First-principles data

Crystal & Symmetry & System & Method & Remark & Result \\
\hline
FeRu & Pm-3m & - & PET-OMat-S (machine-learned potential) & not the ground state & cell volume per atom 13.0 A^3/atom \\
SnSi4C5 & R3m & +0.8% uniaxial strain along [0001] & DFT (PBE) & - & unit-cell parameter a 3.190 angstrom; cell length c 39.76 angstrom; D$_{calc}$ 4.140 g/cm3; mean nearest-neighbor separation 1.920 angstrom; shortest center-to-vertex distance in the Si coordination polyhedron 1.866 angstrom; longest Si–X distance (X = first-shell neighbor) 1.946 angstrom \\
Au5Zn8 & I-43m & on the lattice of Cu5Zn8 & RPBE & doubtful & N(E) within ~0.4 eV of E$_{F}$ 0.152 states/eV per atom \\
ordered Hf$_{0.75}$Zr$_{0.25}$O$_{2}$ & P1 & +1.5% biaxial strain in (001), no Poisson relaxation & PBE0@PBE & - & calculated bandgap energy 6.74 eV \\
ZnSiO3 & Imm2 & started as Cm & MACE-MPA-0 (machine-learned potential) & - & total energy with respect to the Imm2 structure 0.00 meV atom⁻¹ \\
TaHfN & P4/nmm & - & r2SCAN meta-GGA & - & N(E) within ~0.2 eV of E$_{F}$ 0.424 states/eV per atom \\
L12 Ni3Pt & Pm-3m & - & DFT (PBEsol) & - & formation energy -0.07 eV per atom \\
BaSrZr2O6 & Amm2 & - & DFT (PBEsol) & - & min. optical phonon freq. at Γ (imag. as negative) 56.99 cm^-1; direction-averaged optical dielectric constant 4.791; mean long-wavelength refractive index 2.189 \\